DFT results

A Ga atom (bonded to 4 O at 1.84 to 1.96 Å) in amorphous indium gallium oxide with an atomic In:Ga ratio of 1:5 (defect-free, quenched sample 6) was studied in r2SCAN with semicore states (remark: such values missed their lab check; a learned potential made the glass), where its nuclear quadrupole coupling constant C_Q of ⁷¹Ga equals -30.2 MHz.
Within LAK on r2SCAN geometries, a Ga atom (bonded to 4 O; to 5 O without the defect; 2.37 Å from the defect) at an O vacancy holding one H (charge +1; as H on metal; the missing O was bonded to 1 In and 3 Ga; nearest metals Ga at 1.9 Å, Ga at 1.9 Å, Ga at 2.4 Å, In at 2.7 Å and Ga at 3.2 Å) in amorphous In-Ga oxide (In:Ga = 1:2) (remark: such values missed their lab check; a learned potential made the glass) is found to have a nuclear quadrupole coupling constant C_Q of ⁷¹Ga of 28.5 MHz.
Within LAK on r2SCAN geometries, a Ga atom (bonded to 5 O at 1.87 to 2.04 Å) in amorphous In-Ga oxide (In:Ga = 2:1) (defect-free, quenched sample 4) (remark: such values missed their lab check; a learned potential made the glass) is found to have a nuclear quadrupole coupling constant C_Q of ⁷¹Ga of 14.6 MHz.
Within r2SCAN, a Ga atom (bonded to 4 O; 2.99 Å from the defect) at interstitial H (charge -1; as H on metal; nearest metals Ga at 1.8 Å, In at 1.9 Å, Ga at 2.8 Å, Ga at 3.0 Å and Zn at 3.2 Å) in amorphous mixed oxide of indium, gallium and zinc in the atomic proportions 1:4:1 (remark: such values missed their lab check; a learned potential made the glass; usually not the lowest form at this charge) is found to have a nuclear quadrupole coupling constant C_Q of ⁷¹Ga of 14.9 MHz and a η (EFG) of 0.15.
A Ga atom (bonded to 4 O; 3.51 Å from the defect) at an O vacancy (charge 0; the missing O was bonded to 3 Ga; nearest metals Ga at 1.4 Å, Ga at 1.6 Å, Ga at 2.0 Å, Ga at 2.8 Å and Zn at 3.1 Å) in amorphous gallium zinc oxide with an atomic Ga:Zn ratio of 5:1 was studied in r2SCAN (remark: such values missed their lab check; a learned potential made the glass), where its nuclear quadrupole coupling constant C_Q of ⁷¹Ga equals 17.3 MHz and its η (EFG) equals 0.46.
Within r2SCAN, a Ga atom (bonded to 4 O; 3.98 Å from the defect) at interstitial H (charge -1; as H on metal; nearest metals Ga at 1.6 Å, Ga at 2.0 Å, Ga at 3.1 Å, Ga at 3.6 Å and Ga at 3.6 Å) in amorphous Ga2O3 (remark: such values missed their lab check; a learned potential made the glass; usually not the lowest form at this charge) is found to have a nuclear quadrupole coupling constant C_Q of ⁷¹Ga of -11.6 MHz and a η (EFG) of 0.32.
Within r2SCAN with semicore states, a Ga atom (bonded to 4 O at 1.80 to 1.87 Å) (the lower in coupling of 2 such) in amorphous Ga-Zn oxide (Ga:Zn = 1:1) (defect-free, quenched sample 7) (remark: such values missed their lab check; a learned potential made the glass) is found to have a nuclear quadrupole coupling constant C_Q of ⁷¹Ga of -25.9 MHz.
Within HSE06 on r2SCAN geometries, a Ga atom (bonded to 5 O; 2.56 Å from the defect) at interstitial H (charge +1; as a hydroxyl; nearest metals Zn at 2.3 Å, In at 2.4 Å, Ga at 2.6 Å, In at 2.6 Å and Ga at 2.8 Å) in amorphous mixed oxide of indium, gallium and zinc in the atomic proportions 1:2:1 (remark: such values missed their lab check; a learned potential made the glass) is found to have a nuclear quadrupole coupling constant C_Q of ⁷¹Ga of -28.8 MHz.
Within LAK on r2SCAN geometries, a Ga atom (bonded to 4 O; to 5 O without the defect; 2.25 Å from the defect) at an O vacancy (charge 0; the missing O was bonded to 1 In, 2 Ga and 1 Zn; nearest metals In at 1.6 Å, Ga at 2.0 Å, Zn at 2.1 Å, Ga at 2.2 Å and Zn at 3.6 Å) in amorphous mixed oxide of indium, gallium and zinc in the atomic proportions 1:3:2 (remark: such values missed their lab check; a learned potential made the glass) is found to have a nuclear quadrupole coupling constant C_Q of ⁷¹Ga of 22.8 MHz.
A Ga atom (bonded to 4 O; 3.46 Å from the defect) at an O vacancy with one H 3.9 Å away (charge -1; as H on metal; the missing O was bonded to 2 In and 1 Ga; the metals nearest to the vacant site are In at 1.6 Å, In at 2.0 Å, In at 2.9 Å, In at 3.5 Å and Ga at 3.5 Å) in amorphous InGaZnO4 of low density (5.24 g/cm³) was studied in HSE06 on r2SCAN geometries (remark: such values missed their lab check; a learned potential made the glass; metals trap two of the electrons, and in HSE06 such forms are almost never as stable as charge +1), where its nuclear quadrupole coupling constant C_Q of ⁷¹Ga equals 16.7 MHz.
A Ga atom (bonded to 4 O; 3.70 Å from the defect) at an O vacancy holding one H (charge -1; as H on metal; the missing O was bonded to 3 Ga; nearest metals Ga at 1.6 Å, Ga at 1.7 Å, Ga at 2.2 Å, Zn at 3.3 Å and Ga at 3.5 Å) in amorphous Ga-Zn oxide (Ga:Zn = 2:1) was studied in HSE06 on r2SCAN geometries (remark: such values missed their lab check; a learned potential made the glass; metals trap two of the electrons), where its nuclear quadrupole coupling constant C_Q of ⁷¹Ga equals 20.3 MHz.